a single Ru adatom on Ni(100) was studied in r2SCAN+rVV10 (remark: this method missed its lab check on barriers), where its lowest hopping diffusion barrier equals 0.857 eV and its E_a for exchange with a surface atom equals 1.150 eV.
Within DFT (r2SCAN), an O atom (bonded to 2 Ga and 2 Zn; 3.70 Å from the defect) at interstitial H (charge -1; as a hydroxyl; nearest metals Zn at 2.4 Å, Ga at 2.4 Å, Zn at 2.6 Å, Ga at 2.9 Å and Zn at 3.2 Å) in amorphous In-Ga-Zn oxide (In:Ga:Zn = 1:3:6) (remark: not checked against measurements; a learned potential made the glass; it may ionize in a larger cell; metals trap two of the electrons, and in HSE06 such forms are almost never as stable as charge +1; without the cell's charged background, about 0.2 eV higher per unit of positive charge; with the core hole its sign may differ) is found to have an O 1s binding energy shift in the initial-state approximation, relative to the O mean in the pristine film of 0.10 eV and an O 1s binding energy shift in the initial-state approximation, relative to the same atom without the defect of -0.42 eV.
Ti-doped tetragonal HfO2 (P42/nmc) with 6.25% of the cation sites substituted (on a (111) polar-phase template at +3% epitaxial strain, in its own energetically favored orientation, one Hf30Ti2O64 quasirandom configuration) was studied in DFT (LDA) (remark: the same calculation in r2SCAN+rVV10 missed its lab check; the tetragonal cell is distorted, and is tetragonal only on average), where its relative energy with respect to the ferroelectric Pca2_1 film equals 13.4 meV per formula unit.
the gas-phase dissociative electron attachment e⁻ + TiCl(NMe2) → Ti(NMe2)⁻ + Cl was studied in ωB97M-V//ωB97X-D3(BJ) (remark: not checked against measurements), where its reaction threshold energy from thermochemistry at 0 K equals 4.37 eV.
the reaction 5 TaN(s) + (CH3)3CNH2(g) → Ta5N6(s) + 5/4 C(s) + 11/4 CH4(g) was studied in RPBE//rev-vdW-DF2 (remark: not checked against measurements), where its reaction energy without zero-point or thermal corrections equals -1.31 eV, its Gibbs reaction energy at 200 °C, all gases at 1 bar each equals -2.68 eV, its Gibbs reaction energy at 300 °C, all gases at 1 bar each equals -2.91 eV and its Gibbs reaction energy at 400 °C, all gases at 1 bar each equals -3.14 eV.
Within unimolecular rate theory on ωB97M-V//PBE0-D3(BJ), gaseous Ru(C6H6)(tmm) (10 Pa in 100 Pa of N2, tmm: trimethylenemethane) (remark: this method missed its lab check on main-group rates; unsure, as CCSD(T) disagrees) is found to have a log k upper limit (base 10, k in s⁻¹) for total one-step unimolecular decomposition at 100 °C of -20.0, a log k upper limit (base 10, k in s⁻¹) for total one-step unimolecular decomposition at 200 °C of -11.8, a log k upper limit (base 10, k in s⁻¹) for total one-step unimolecular decomposition at 300 °C of -6.5, a log k upper limit (base 10, k in s⁻¹) for total one-step unimolecular decomposition at 400 °C of -2.8 and a temperature giving an upper bound of 0.01 s⁻¹ on the total first-order rate constant for one-step unimolecular decomposition of 425 °C.
Ti-O bond breaking by H2O in the water-solvated Ti(OH)2F-OTi(OH)3 cluster model of TiO2 (hydrolysis in pure water, 3 additional explicit water molecules) was studied in ωB97M-V/SMD//B3LYP-D4 (remark: this method missed its lab check; includes the metal's uptake of water; the metal may hold too few waters; forms with a further bridge, which can be much lower, were left out), where its free energy of the pre-reaction complex with respect to the isolated reactants at 25 °C equals -2.4 kJ mol⁻¹, its activation free energy ΔG‡ for breaking the Ti-O bond at 25 °C (referenced to infinitely separated reactants) equals 39.4 kJ mol⁻¹ and its product-complex free energy at 25 °C, referenced to the free reactants equals 32.3 kJ mol⁻¹.
the reaction N2H4(g) → 2 H2(g) + N2(g) was studied in RPBE//rev-vdW-DF2 (remark: not checked against measurements), where its reaction energy without zero-point or thermal corrections equals -0.40 eV, its Gibbs reaction energy at 200 °C, all gases at 1 bar each equals -2.07 eV, its Gibbs reaction energy at 300 °C, all gases at 1 bar each equals -2.32 eV and its Gibbs reaction energy at 400 °C, all gases at 1 bar each equals -2.57 eV.